DFT results

SnCl₂ [P3, trigonal]
functional: optB86b-vdW
net magnetic moment: 0.0 μB/atom

Li2AgPb [F-43m]
functional: GGA-PBE
net magnetic moment: 0.0 μB/atom

CrVO₄ [I4₁md, tetragonal]
functional: r2SCAN+U+rVV10
net magnetic moment: 0.5 μB/atom

SiAs [P-3m1, trigonal]
functional: r²SCAN
net magnetic moment: 0.0 μB/atom

Ti₃N [Imma, orthorhombic]
functional: r²SCAN
net magnetic moment: 0.0 μB/atom

CsCl-type CoGa
functional: GGA-PBE
net magnetic moment: 0.0 μB/atom

RhPtBi₃Sb [Cm, monoclinic]
functional: r²SCAN
net magnetic moment: 0.0 μB/atom

Ti₄Be₃Si₃ [P2₁/m, monoclinic]
functional: r²SCAN
net magnetic moment: 0.0 μB/atom

K₂CuSbCl₆ [Fm-3m, cubic]
functional: r2SCAN+rVV10
net magnetic moment: 0.0 μB/atom

Li₄ZrS₄ [C2/m, monoclinic]
functional: r²SCAN
net magnetic moment: 0.0 μB/atom

Ti2Pd2In [P42/mnm]
functional: r²SCAN
net magnetic moment: 0.0 μB/atom

In₂HfSe₄ [P3m1, trigonal]
functional: r²SCAN
net magnetic moment: 0.0 μB/atom

Zr₆PtCd [Pm-3, cubic]
functional: r²SCAN
net magnetic moment: 0.0 μB/atom

NpPtSb [F-43m]
functional: r2SCAN+rVV10
net magnetic moment: 0.0 μB/atom

La₃SiBi₂ [C2/m, monoclinic]
functional: r²SCAN
net magnetic moment: 0.0 μB/atom

Fe₄O₅(OH)₃ [P1, triclinic]
functional: r2SCAN+U
net magnetic moment: 0.0 μB/atom

GaOs2O6 [P42/mnm]
functional: GGA-PBEsol
net magnetic moment: 0.0 μB/atom

NbTcO₄ [P-42₁m, tetragonal]
functional: r²SCAN
net magnetic moment: 0.0 μB/atom

Ba2RhH5 [I4mm]
functional: r²SCAN
net magnetic moment: 0.0 μB/atom

YbCrTeO₆ [P-31c, trigonal]
functional: r2SCAN+U
net magnetic moment: 0.0 μB/atom

CrRuO₄ [P2/c, monoclinic]
functional: r2SCAN+U
net magnetic moment: 0.0 μB/atom

As [I-43d, cubic]
functional: GGA-PBE
net magnetic moment: 0.0 μB/atom

K₂NbHO₃ [I4mm, tetragonal]
functional: r²SCAN
net magnetic moment: 0.0 μB/atom

As3OS5I [P-1]
functional: r2SCAN+D4
net magnetic moment: 0.0 μB/atom

Cu₃BeI₅ [P1, triclinic]
functional: r2SCAN+rVV10
net magnetic moment: 0.0 μB/atom

CaPbFe₂O₆ [Fm-3m, cubic]
functional: r2SCAN+rVV10
net magnetic moment: 0.8 μB/atom

TaCoB₃ [Cmcm, orthorhombic]
functional: GGA-PBE
net magnetic moment: 0.0 μB/atom

BaHf₂O₅ [I4/mcm, tetragonal]
functional: r²SCAN
net magnetic moment: 0.0 μB/atom

V₂ReMn [Fm-3m, cubic]
functional: r²SCAN
net magnetic moment: 0.0 μB/atom

NbTe₂IBr₅ [P-1, triclinic]
functional: r2SCAN+rVV10
net magnetic moment: 0.0 μB/atom

Ni₂VS₄ [C2/m, monoclinic]
functional: r²SCAN
net magnetic moment: 0.0 μB/atom

VF3 [I4132]
functional: r2SCAN+U
net magnetic moment: 0.5 μB/atom